First-principles data

We ran r2SCAN+rVV10 on GaGeSb [Pmma] and found that its formation energy is -0.03 eV per atom. We ran r2SCAN on ordered Rb0.5K1.5NaAlH6 [P4/nmm] and found that its energy to give off H2 is 1.11 eV per molecule and its mass that the first step gives off as H2 is 3.20 %. We ran r2SCAN on Na4Ni3AuF12 [P2_1/c] and found that its formation energy is -2.34 eV per atom. We ran a learned potential, on a structure that the potential relaxed and DFT didn't on Ga2CrTe6 [P-1] and found that its volume by a learned potential, on a structure that it relaxed and DFT didn't is 29.45 Å³ per atom, its formation energy by a learned potential, on a structure that it relaxed and DFT didn't is -0.275 eV per atom and its energy above rivals by a learned potential, on a structure that it relaxed and DFT didn't is 57 meV per atom. When LiMoO2 [R-3m] is calculated with r2SCAN+U, the bulk modulus is 105 GPa. We ran r2SCAN on Zn3In2N4 [R-3m] and found that its density is 6.24 g/cm³, its energy above competing phases is 50 meV/atom, its cohesive energy is 3.16 eV/atom and its states at Fermi level is 0.03 per eV per atom. When Y2Cr2S5 [Pca21] is calculated with r2SCAN+rVV10, the density is 4.12 g/cm³, the energy above competing phases is 31 meV/atom and the cohesive energy is 5.23 eV/atom. We ran G0W0@r2SCAN, before the exciton on Mg2ScNbO6 [R3] and found that its calculated band gap by G0W0, before the exciton is 6.08 eV. When Sc2Fe3Si3 [P21/m] is calculated with r2SCAN, the volume is 14.7 Å³ per atom. When Ta7BiP [C2/m] is calculated with r2SCAN+rVV10, the formation energy is -0.27 eV per atom. When NiAl2GeO6 [R3] is calculated with HSE06, the formation energy is -2.36 eV per atom. We ran r2SCAN on NiCuSi2 [I-4m2] and found that its magnetic moment is 0.00 μB per atom. When AgGe4As3 [P-43m] is calculated with r2SCAN, the bulk modulus is 57 GPa. When Hg2ZnS3 [P1] is calculated with r2SCAN+rVV10, the density is 6.95 g/cm³, the energy above competing phases is 23 meV/atom and the cohesive energy is 2.53 eV/atom. We ran r2SCAN on a (102) slab of Pt2Al3Si [P4/nmm] and found that its surface energy is 1.24 J/m². When Mn3RhH [Ama2] is calculated with r2SCAN, the shear modulus is 59 GPa and the Young's modulus is 151 GPa.